Computed values

rev-vdW-DF2 gives CH3C(CH)OH adsorbed on Al/Cu-terminated η2-CuAl(001) (axes b < c < a) (remark: some starts fell apart, so it may be short-lived) a nearest surface Al distance from adsorbate C of 1.99 angstrom, a nearest surface Al distance from adsorbate O of 2.00 angstrom, a C–H bond length in the adsorbate of 1.10 angstrom, a maximum C-C bond length within the adsorbate of 1.49 angstrom, a C–O bond length in the adsorbate of 1.45 angstrom and an O–H bond length in the adsorbate of 1.00 angstrom.
transition-state theory on HSE06-D3(BJ)//r2SCAN+rVV10 gives the reaction Ge-H* + AlMe3 → Ge-AlMe2* + CH4 (ligand exchange on a hydrogen-ended surface) on Ge(111) whose outermost Ge atoms each hold one H (1.25 nm² cell) (remark: not checked against measurements) a log10 of the reaction rate per free site in s⁻¹ from the gas at 1 Torr and 100 °C of -4.5, a log10 of the reaction rate per free site in s⁻¹ from the gas at 1 Torr and 200 °C of -3.5, a log10 of the reaction rate per free site in s⁻¹ from the gas at 1 Torr and 300 °C of -2.9, a log10 of the reaction rate per free site in s⁻¹ from the gas at 1 Torr and 400 °C of -2.4, a log10 of the rate constant in s⁻¹ from the adsorbed state at 100 °C of 0.1 and a log10 of the rate constant in s⁻¹ from the adsorbed state at 200 °C of 2.5.
RPBE//rev-vdW-DF2 gives the reaction Ru(C6H6)(chd)* → Ru(chd)* + C6H6* on Ru(0001) precovered with 7.5 CO per nm² (1.59 nm² cell, chd: 1,3-cyclohexadiene) (remark: the path may rise further; any barrier to entering the layer is left out; only an estimate, as no saddle converged) an ETS − E(gas-phase reactant) of 2.40 eV.
DD-PBE0 gives interstitial H at the Σ5 (210)[001] symmetric tilt grain boundary in diamond-cubic Si (charge 0, one solute atom per 0.99 nm²) (remark: not checked against measurements) a segregation energy at the most stable site, relative to an interstitial site in bulk Si (negative = favorable segregation) of -0.38 eV.
r²SCAN predicts that interstitial H in the Si3N4/Si(111) interface region (2.4 Å into the Si from interface 1, bonded to 1 Si at charge +1, bonded to 1 Si at charge -1) (remark: one site in one model; a metastable level in HSE06; the same calculation in HSE06 missed its lab check) has a thermodynamic transition level ε(0/-1) relative to the Si valence band maximum of 0.73 eV.
r²SCAN gives an O atom (bonded to 3 Ga; 3.15 Å from the defect) at an O vacancy holding two H (charge +2; as one H on metal and a hydroxyl; the missing O was bonded to 3 Ga; nearest metals Ga at 2.0 Å, Ga at 2.1 Å, Ga at 2.3 Å, Ga at 2.8 Å and Ga at 3.1 Å) in amorphous ternary oxide containing indium and gallium in a mole ratio of 1 to 2 (remark: such values missed their lab check; a learned potential made the glass) a ¹⁷O quadrupolar coupling constant C_Q of 5.44 MHz and a quadrupole asymmetry parameter η of 0.82.
HSE06 on r2SCAN geometries gives an O atom (bonded to 3 In; 3.38 Å from the defect) at interstitial H (charge -1; as H on metal; nearest metals Ga at 1.6 Å, In at 2.9 Å, In at 3.1 Å, Zn at 3.2 Å and In at 3.3 Å) in amorphous In-Ga-Zn oxide (In:Ga:Zn = 10:1:1) (remark: such values missed their lab check; a learned potential made the glass; the structure isn't a minimum in HSE06; usually not the lowest form at this charge) a ¹⁷O quadrupolar coupling constant C_Q of 3.26 MHz.
r2SCAN on HSE06 geometries predicts that the Ru interstitial (Ru(i)) in sapphire (Al2O3) (charge +1, spin 1/2, about Ci symmetry, nucleus: Al with 6 O at 1.82 to 1.99 Å, 3.73 Å from the atom with the most spin, mean of 2 alike) (remark: the isotropic part lacks core polarization) has an isotropic component of the aluminum-27 hyperfine interaction of 10.9 MHz and an axial part b of the aluminum-27 hyperfine interaction (A∥ = A_iso + 2b) of 1.09 MHz.
r2SCAN+rVV10 gives the band of the bend of CH bonded to two C and Ru (mixed with the C-C stretch of CH bonded to two C and Ru; the highest in wavenumber of 5 such; 2 modes per cell) at the reacting site before the step O-Ru(C5H5)* + H2O → O-Ru(OH)* + CpH (earlier: RuCp2 binds at O-H and loses Cp as CpH) on α-cristobalite SiO2(101) surface with 4.9 single silanol groups per nm² (1.6 nm² cell) (remark: not checked against measurements) an IR intensity per cell with the field normal to the surface of 0.6 km/mol.
HSE06 (partly with r2SCAN force constants) + T-matrix and Boltzmann transport predicts that the Co interstitial (Co(i)) in cubic BAs in F-43m (charge +1, 2 unpaired electrons, no free-carrier scattering, 1e20 defects/cm³) (remark: the same calculation in r2SCAN missed its lab check on dopants that give free carriers; leaves out scattering by the defect's spin or reorientation; from a small supercell, whose images affect the defect strongly) has a mode-averaged phonon-defect scattering rate at 1.5 THz with only the interatomic force constants (IFCs) perturbed of 0.068 ns⁻¹, a mode-averaged phonon-defect scattering rate at 2 THz with only the interatomic force constants (IFCs) perturbed of 0.23 ns⁻¹, a mode-averaged phonon-defect scattering rate at 3 THz with only the interatomic force constants (IFCs) perturbed of 1.6 ns⁻¹, a mode-averaged phonon-defect scattering rate at 4 THz with only the interatomic force constants (IFCs) perturbed of 12 ns⁻¹, a mode-averaged phonon-defect scattering rate at 6 THz with only the interatomic force constants (IFCs) perturbed of 70 ns⁻¹ and a mode-averaged phonon-defect scattering rate at 8 THz with only the interatomic force constants (IFCs) perturbed of 71 ns⁻¹.
r²SCAN gives a-SiOC with 9% C and no H, with a single Sn interstitial (charge 0, mean over cells) (remark: not checked against measurements; the glass is a bond-switching model; a lower path may be missing) a barrier to diffuse 10 Å from its lowest-energy site of 3.31 eV.
ωB97X-D3(BJ) predicts that the transition state of the gas-phase protolysis MoI4 + HN(CH3)2 → Mo(N(CH3)2)I3 + HI (triplet path) has a length of the breaking Mo–I bond of 4.28 angstrom, a breaking-bond Mo-I MBO of 0.08, a length of the breaking H–N bond of 1.36 angstrom, a breaking-bond H-N MBO of 0.28, a r(Mo–N) for the bond being formed of 1.96 angstrom and a MBO(Mo···N) for the bond being formed of 0.86.
r2SCAN+rVV10 gives the reaction SiCl4 → SiCl3* + Cl* (dissociative adsorption) on bare wurtzite ZnO(10-10) (1.34 nm² cell) (remark: this method missed its lab check on barriers; no saddle was found; the barrier from the intact adsorbed state is unknown) an activation energy measured from the first image of the path of 0.00 eV.
harmonic transition-state theory on RPBE//rev-vdW-DF2 predicts that the reaction Al(iPr-amd)(C2H5)2* → Al(iPr-amd)(C2H5)* + C2H5* on Al/Cu-terminated θ-CuAl2(101) (iPr-amd: N,N'-diisopropylacetamidinate) has a log10 of the reverse rate constant in s⁻¹ at 300 °C, per site at unit coverages of 0.7 and a common logarithm of the reaction probability per molecule striking the surface from the gas at 300 °C of -21.5.
r2SCAN with a full core hole predicts that an O atom (neighbours Ga at 1.81 Å (which has 4 O), Ga at 1.86 Å (4 O), Zn at 2.00 Å (4 O)) in InGaZnO4 (amorphous, low density, 5.24 g/cm³) (defect-free, quenched sample 8, 1 eV broadening, energy scale calibrated to ZnO's measured peak) (remark: not checked against measurements; a learned potential made the glass) has a X-ray absorption cross-section σ at O K-edge peak 1 of 2 of 1.13 Mb and a peak absorption cross section at the oxygen K edge (2nd peak out of 2) of 0.84 Mb.
r2SCAN+rVV10 predicts that the reaction As-Se + NH3 → As-NH2 + H-Se of one molecule with one As-Se bond in amorphous As2Se3 (at one 2.41 Å bond picked as typical, with the attacked As bonded to 3 Se, and the leaving Se to 2 As at an angle of 94° to the bond, at the transition state) (remark: a learned potential made the glass; a higher saddle may lie on the way) has a partial charge of the attacked arsenic from Bader analysis of 0.85 e, a Bader charge q(Se) of the leaving atom of -0.18 e, a Bader charge on the N atom of the molecule of -1.28 e and a Bader charge on the transferred H atom of 0.05 e.
r²SCAN gives ZnO (P63mc) with Ce on 2.78% of the Zn sites (1.2×10²¹ cm⁻³) (periodic array of neutral dopants, at the undoped r2SCAN lattice, site symmetry m, no spin-orbit coupling) (remark: the same calculation in HSE06 missed its lab check; another form is close in energy, and other methods may prefer it) a c-axis electron conductivity mass of the pristine host under equivalent rigid-band n-type doping of 0.457 mₑ and a basal-plane (⊥ c) electron conductivity mass of the pristine host under equivalent rigid-band n-type doping of 0.477 mₑ.
HSE06 on r2SCAN geometries gives a Ga atom (bonded to 4 O; 3.66 Å from the defect) at an O vacancy holding one H (charge -1; as H on metal; the missing O was bonded to 1 Ga and 3 Zn; nearest metals Zn at 1.7 Å, Ga at 1.8 Å, Zn at 2.1 Å, Zn at 2.1 Å and Ga at 3.4 Å) in amorphous In-Ga-Zn-O (In:Ga:Zn = 1:3:6) (remark: such values missed their lab check; a learned potential made the glass; it may ionize in a larger cell; metals trap two of the electrons, and in HSE06 such forms are almost never as stable as charge +1) a ⁷¹Ga quadrupolar coupling constant C_Q of 20.2 MHz.
r2SCAN+rVV10//rev-vdW-DF2 gives the reaction SiH3CH3* → CH3* + SiH3* on Ni/Si-terminated NiSi(111) precovered with 1.9 dmap per nm² (1.54 nm² cell, dmap: 1-dimethylamino-2-propoxide) (remark: the same calculation in rev-vdW-DF2 missed its lab check on clean surfaces' barriers; the layer has a lower arrangement that the search missed; a lower path, on which other bonds change too, may exist; the clean surface was searched harder than the layer; the clean surface's cell may differ in width) an ETS(covered) − ETS(clean), both relative to the gas phase of 0.48 eV.
PBE0-D3(BJ)/SMD//B3LYP-D4 predicts that the reaction HF + In(OH)2(OInCl2(H2O))(H2O) → InFCl2(H2O) + In(OH)3(H2O) in water (undissociated molecules at 1 mol/L in pure water, no explicit solvent) (remark: checked against only a few measurements; the continuum hydrates HF too weakly) has a change in Gibbs energy on reaction at 25 °C of 12.0 kJ/mol.
ωB97M-V/C-PCM//B3LYP-D4 gives the aqueous cleavage of the Sn-O bond of Sn(OH)2F-OSn(OH)3 (a cluster model of SnO2) by HF (3 further explicit waters, etchant at 1 mol/L, a path on which the metal first binds the new group) (remark: this method missed its lab check; the change with temperature is unreliable; the metal has fewer neighbors than in many solids, so may react far more easily than its film; the metal may hold too few waters; ωB97M-V's barriers on metals are below measured ones; forms with a further bridge, which can be much lower, were left out) a decadic logarithm of the Eyring–Polanyi rate per bond in s⁻¹ at 80 °C with etchant at 1 mol dm⁻³ of 4.4.
rev-vdW-DF2 gives a vacancy of Sn beside an adatom of H in free-standing monolayer 1T-SnS2 a q at EF = E_VBM + Eg/2 of 1 e.
HSE06-D3(BJ)//r2SCAN+rVV10 predicts that the etch step (*N)2(*NH)SiH + HF(g) + HF(g) → (*N)(*NH)SiHF + *NH + HF(g) (HF breaking the Si-N back bond (to *N), with a second HF as the proton's relay) on β-Si3N4 (0001) slab, Si-H coverage 6.0 nm⁻² and NH coverage 6.0 nm⁻² (1.50 nm² cell) (remark: not checked against measurements) has a total adsorption energy of the two co-adsorbed reactants (negative for exothermic adsorption) of -0.95 eV, an energy of the separated products relative to the separated reactants of 0.06 eV, a ΔE_rxn (separated reactants → separated products, best site found) of -0.34 eV and an energy of reaction from infinitely separated reactants to surface-bound products prior to desorption of -0.30 eV.
PBEsol on rescaled r2SCAN geometries gives N migration by the interstitial mechanism in TaSi2 in P6222 (remark: not checked against measurements; a lower path may have been missed) a 3D migration energy barrier Em without zero-point correction of 1.06 eV and an energy barrier to diffusion in 3D with zero-point vibrational energy from r2SCAN of 1.02 eV.
LAK on r2SCAN geometries predicts that a Ga atom (bonded to 4 O; 3.98 Å from the defect) at interstitial H (charge -1; as a hydroxyl; nearest metals Ga at 2.4 Å, Zn at 2.5 Å, Zn at 2.7 Å, Ga at 3.2 Å and Ga at 3.2 Å) in amorphous Ga-Zn oxide (Ga:Zn = 2:1) (remark: such values missed their lab check; a learned potential made the glass; metals trap two of the electrons) has a ⁷¹Ga quadrupolar coupling constant C_Q of -8.0 MHz.
r2SCAN+rVV10 predicts that the reaction Si-N + CH3OH → Si-OCH3 + H-N of one molecule with one Si-N bond in a-Si2N2O (at one 1.72 Å bond picked for a low transition state, with the attacked Si bonded to 1 O and 3 N, and the leaving N to 3 Si at angles of 87° and 122° to the bond) (remark: this method missed its lab check on reaction energies; a learned potential made the glass; the attacked bond doesn't fully break) has a ΔE_rxn (vs. free molecule + empty glass, negative = favourable) of 0.19 eV.
r2SCAN+rVV10 gives one triplet O2 molecule in amorphous SiOₓ with x = 1.5 (modelled as Si44O66) (remark: not checked against measurements; the glass is a bond-switching model; the search can miss sites where the gas takes an electron or reacts) a median permeation barrier over 5 cells (highest point on the lowest-barrier path through the glass, relative to the free gas) of 0.59 eV, an E_top − E_gas for permeation, ZPE included (highest point of the easiest path through the glass above the free-gas level, 5-cell median) of 0.63 eV, an activation energy for diffusion, from the most stable site to the top of the easiest path through the glass (median of 5 cells) of 0.90 eV and a median ZPE-corrected diffusion barrier over 5 cells, from the most stable site to the highest point of the easiest path through the amorphous network of 0.93 eV.
r2SCAN with half a core hole gives an O atom (neighbours Zn at 1.96 Å (which has 4 O), Zn at 1.97 Å (4 O), In at 2.18 Å (6 O), Zn at 2.35 Å (5 O)) in amorphous ternary oxide containing indium and zinc in a mole ratio of 1 to 5 (defect-free, quenched sample 6, 1 eV broadening, energy scale calibrated to ZnO's measured peak) (remark: not checked against measurements; a learned potential made the glass) a X-ray absorption cross-section σ at O K-edge peak 1 of 3 of 0.97 Mb, a peak absorption cross section at the oxygen K edge (2nd peak out of 3) of 1.06 Mb and a peak absorption cross section σ_peak at the oxygen K edge (3rd peak out of 3) of 0.65 Mb.
HSE06-D3(BJ)//r2SCAN+rVV10 predicts that the etch reaction ZrF4(s) + 4 Htfac(g) → Zr(tfac)4(g) + 4 HF(g) (tfac = trifluoroacetylacetonate) of bulk solid ZrF4 in C2/c (remark: only r2SCAN+rVV10 has a lab check's verdict) has an energy change of the overall reaction per etched atom of 2.16 eV.
CCSD(T)//ωB97X-D3(BJ) predicts that the gas-phase dissociative ionization e⁻ + Ta(NtBu)Br → Ta(NtBu) + Br⁺ + 2 e⁻ (remark: not checked against measurements; includes a large, rough spin-orbit shift; a ground state's spin is unsure) has a thermodynamic threshold (T = 0 K) of 15.44 eV.
PBEsol on r2SCAN geometries gives vacancy-mediated migration of Ta in hexagonal VN in P-6m2 (on V's site, paired with a vacancy of V) (remark: not checked against measurements) a binding energy of the solute–vacancy pair (positive values mean binding) of 0.63 eV.
r2SCAN+rVV10 predicts that a Mo atom (bonded to 5 Cl, and to 3 Rh of the surface) of intact adsorbed MoCl5 on bare Rh(111) (coverage 1.01 per nm²) (remark: includes a rearrangement of the slab) has a length of the shortest molybdenum–chlorine bond of 2.33 angstrom, a maximum Mo–Cl bond length of 2.59 angstrom, a d_min(Mo_ads–Rh_surf) of 2.42 angstrom, a longest Mo–Rh bond length to the surface of 2.84 angstrom and a Δz above the uppermost heavy atom of the adsorbate-free surface of 2.2 angstrom.